Calculated properties

HgZnTe₂ (mercury zinc telluride) in I4̄2d, temperature: 300; Boltzmann equation in r²SCAN; average lattice thermal conductivity at 300 K from the Boltzmann transport equation with r2SCAN 1.07 W/(m K); lattice contribution to the thermal conductivity along the least conducting axis at 300 K, calculated by solving the BTE with the r²SCAN functional 1.03 W/(m K); ratio of largest to smallest principal lattice thermal conductivity at 300 K from the phonon Boltzmann equation at the r²SCAN level 1.11; average phonon linewidth-to-frequency ratio at 300 K from the Boltzmann transport equation with r2SCAN 3.98 %; off-diagonal share of the lattice thermal conductivity at 300 K from r2SCAN Boltzmann transport 7.90 %
ZnAlAsSe in R3m, temperature: 300, grain: 20; Boltzmann equation in r²SCAN+rVV10; average lattice thermal conductivity at 300 K from the Boltzmann transport equation with r2SCAN 18.94 W/(m K); lattice contribution to the thermal conductivity along the least conducting axis at 300 K, calculated by solving the BTE with the r²SCAN functional 16.57 W/(m K); ratio of largest to smallest principal lattice thermal conductivity at 300 K from the phonon Boltzmann equation at the r²SCAN level 1.21; average phonon linewidth-to-frequency ratio at 300 K from the Boltzmann transport equation with r2SCAN 0.63 %; off-diagonal share of the lattice thermal conductivity at 300 K from r2SCAN Boltzmann transport 0.33 %; average lattice thermal conductivity at 300 K for a grain size of 20 nm (r2SCAN+rVV10) 4.55 W/(m K)
Cs₂Zn₃Te₄ (cesium zinc telluride) in Ibam, temperature: 300; Boltzmann equation in r²SCAN; average lattice thermal conductivity at 300 K from the Boltzmann transport equation with r2SCAN 0.71 W/(m K); lattice contribution to the thermal conductivity along the least conducting axis at 300 K, calculated by solving the BTE with the r²SCAN functional 0.50 W/(m K); ratio of largest to smallest principal lattice thermal conductivity at 300 K from the phonon Boltzmann equation at the r²SCAN level 1.71; average frequency-normalised phonon broadening at 300 K at the r2SCAN level 2.8 %; relative coherence contribution to the lattice thermal conductivity at 300 K (r2SCAN) 17 %
NaMnAs (sodium manganese arsenide) in P4/nmm, temperature: 300; Boltzmann equation in r²SCAN (remark: without scattering by spins); average lattice thermal conductivity at 300 K from the Boltzmann transport equation with r2SCAN 4.47 W/(m K); lowest directional κL at 300 K (r2SCAN) 2.41 W/(m K); ratio of the largest to the smallest principal lattice thermal conductivity at 300 K calculated with r2SCAN 2.3
Li2HgSnTe4 in I-42m, temperature: 300; Boltzmann equation in r²SCAN+rVV10; average lattice thermal conductivity at 300 K from the Boltzmann transport equation with r2SCAN 1.36 W/(m K); lattice contribution to the thermal conductivity along the least conducting axis at 300 K, calculated by solving the BTE with the r²SCAN functional 0.93 W/(m K); ratio of largest to smallest principal lattice thermal conductivity at 300 K from the phonon Boltzmann equation at the r²SCAN level 1.68; average phonon linewidth-to-frequency ratio at 300 K from the Boltzmann transport equation with r2SCAN 3.37 %; off-diagonal share of the lattice thermal conductivity at 300 K from r2SCAN Boltzmann transport 4.34 %
BaCa₂Ge₃O₉ in P1̄, temperature: 300; Boltzmann equation in r²SCAN; average lattice thermal conductivity at 300 K from the Boltzmann transport equation with r2SCAN 2.26 W/(m K); lattice contribution to the thermal conductivity along the least conducting axis at 300 K, calculated by solving the BTE with the r²SCAN functional 1.98 W/(m K); ratio of largest to smallest principal lattice thermal conductivity at 300 K from the phonon Boltzmann equation at the r²SCAN level 1.30; average frequency-normalised phonon broadening at 300 K at the r2SCAN level 2.2 %; off-diagonal share of the lattice thermal conductivity at 300 K from r2SCAN Boltzmann transport 18.37 %
AgGaSi₂As₄ in Pc, temperature: 300, grain: 50; Boltzmann equation in r²SCAN; average lattice thermal conductivity at 300 K from the Boltzmann transport equation with r2SCAN 7.81 W/(m K); lattice contribution to the thermal conductivity along the least conducting axis at 300 K, calculated by solving the BTE with the r²SCAN functional 7.54 W/(m K); ratio of largest to smallest principal lattice thermal conductivity at 300 K from the phonon Boltzmann equation at the r²SCAN level 1.10; average phonon linewidth-to-frequency ratio at 300 K from the Boltzmann transport equation with r2SCAN 0.81 %; off-diagonal share of the lattice thermal conductivity at 300 K from r2SCAN Boltzmann transport 1.18 %; r²SCAN κl,avg at T = 300 K and grain size d = 50 nm 2.3 W/(m K)
KSnSb in P63mc, temperature: 300; Boltzmann equation in r²SCAN; average lattice thermal conductivity at 300 K from the Boltzmann transport equation with r2SCAN 2.23 W/(m K); lattice contribution to the thermal conductivity along the least conducting axis at 300 K, calculated by solving the BTE with the r²SCAN functional 1.38 W/(m K); ratio of largest to smallest principal lattice thermal conductivity at 300 K from the phonon Boltzmann equation at the r²SCAN level 1.92; average phonon linewidth-to-frequency ratio at 300 K from the Boltzmann transport equation with r2SCAN 2.25 %; off-diagonal share of the lattice thermal conductivity at 300 K from r2SCAN Boltzmann transport 2.75 %
BiMnPtO₅ (bismuth manganese platinum oxide) in Pbam, temperature: 300; Boltzmann equation in r²SCAN (remark: without scattering by spins); average lattice thermal conductivity at 300 K from the Boltzmann transport equation with r2SCAN 3.88 W/(m K); lattice contribution to the thermal conductivity along the least conducting axis at 300 K, calculated by solving the BTE with the r²SCAN functional 3.15 W/(m K); ratio of largest to smallest principal lattice thermal conductivity at 300 K from the phonon Boltzmann equation at the r²SCAN level 1.48
K4Mg3ZnAs4 in P-42m, temperature: 300; Boltzmann equation in r²SCAN; average lattice thermal conductivity at 300 K from the Boltzmann transport equation with r2SCAN 2.73 W/(m K); lowest directional κL at 300 K (r2SCAN) 1.28 W/(m K); ratio of the largest to the smallest principal lattice thermal conductivity at 300 K calculated with r2SCAN 2.7; average frequency-normalised phonon broadening at 300 K at the r2SCAN level 1.5 %; off-diagonal share of the lattice thermal conductivity at 300 K from r2SCAN Boltzmann transport 6.28 %
Ru₂ZrGe (ruthenium zirconium germanide) in Fm3̄m, temperature: 300, grain: 20; Boltzmann equation in r²SCAN+rVV10; average lattice thermal conductivity at 300 K from the Boltzmann transport equation with r2SCAN 20.05 W/(m K); lattice contribution to the thermal conductivity along the least conducting axis at 300 K, calculated by solving the BTE with the r²SCAN functional 20.05 W/(m K); ratio of largest to smallest principal lattice thermal conductivity at 300 K from the phonon Boltzmann equation at the r²SCAN level 1.00; average phonon linewidth-to-frequency ratio at 300 K from the Boltzmann transport equation with r2SCAN 0.35 %; off-diagonal share of the lattice thermal conductivity at 300 K from r2SCAN Boltzmann transport 0.79 %; average lattice thermal conductivity at 300 K for a grain size of 20 nm (r2SCAN+rVV10) 8.2 W/(m K)
LiSi₃As₃ in Pbam, temperature: 300; Boltzmann equation in r²SCAN+rVV10; average lattice thermal conductivity at 300 K from the Boltzmann transport equation with r2SCAN 8.90 W/(m K); lowest directional κL at 300 K (r2SCAN+vdW) 1.65 W/(m K); ratio of the largest to the smallest principal lattice thermal conductivity at 300 K in r2SCAN with van der Waals interactions 12.4; mean relative phonon linewidth at 300 K (dispersion-corrected r2SCAN) 1.8 %; off-diagonal share of the lattice thermal conductivity at 300 K from r2SCAN Boltzmann transport 1.66 %
MgGa₁₂O₁₉ (magnesium gallium oxide) in R3̄, temperature: 300; Boltzmann equation in r²SCAN; average lattice thermal conductivity at 300 K from the Boltzmann transport equation with r2SCAN 6.99 W/(m K); lowest directional κL at 300 K (r2SCAN) 6.90 W/(m K); ratio of largest to smallest principal lattice thermal conductivity at 300 K from the phonon Boltzmann equation at the r²SCAN level 1.03; average phonon linewidth-to-frequency ratio at 300 K from the Boltzmann transport equation with r2SCAN 1.63 %; off-diagonal share of the lattice thermal conductivity at 300 K from r2SCAN Boltzmann transport 8.95 %
Tl2Pd5Se6 in P42/mnm, temperature: 300; Boltzmann equation in r²SCAN (remark: without scattering by electrons; metallic, and in good metals electrons carry most of the heat; the lattice part leaves out scattering by electrons, so may be too high); average lattice thermal conductivity at 300 K from the Boltzmann transport equation with r2SCAN 1.12 W/(m K); lattice contribution to the thermal conductivity along the least conducting axis at 300 K, calculated by solving the BTE with the r²SCAN functional 1.10 W/(m K); ratio of largest to smallest principal lattice thermal conductivity at 300 K from the phonon Boltzmann equation at the r²SCAN level 1.04
GeSi₃C₄ in I4̄2m, temperature: 300, grain: 20; Boltzmann equation in r²SCAN; average lattice thermal conductivity at 300 K from the Boltzmann transport equation with r2SCAN 182.08 W/(m K); lattice contribution to the thermal conductivity along the least conducting axis at 300 K, calculated by solving the BTE with the r²SCAN functional 177.28 W/(m K); ratio of largest to smallest principal lattice thermal conductivity at 300 K from the phonon Boltzmann equation at the r²SCAN level 1.04; average phonon linewidth-to-frequency ratio at 300 K from the Boltzmann transport equation with r2SCAN 0.17 %; off-diagonal share of the lattice thermal conductivity at 300 K from r2SCAN Boltzmann transport 0.06 %; r²SCAN κl,avg at T = 300 K and grain size d = 20 nm 15.2 W/(m K)
TlPbTa₂O₅F₃ in P2₁/c, temperature: 300; Boltzmann equation in r²SCAN; average lattice thermal conductivity at 300 K from the Boltzmann transport equation with r2SCAN 0.70 W/(m K); lattice contribution to the thermal conductivity along the least conducting axis at 300 K, calculated by solving the BTE with the r²SCAN functional 0.52 W/(m K); ratio of largest to smallest principal lattice thermal conductivity at 300 K from the phonon Boltzmann equation at the r²SCAN level 1.58; average frequency-normalised phonon broadening at 300 K at the r2SCAN level 6.9 %; relative coherence contribution to the lattice thermal conductivity at 300 K (r2SCAN) 66 %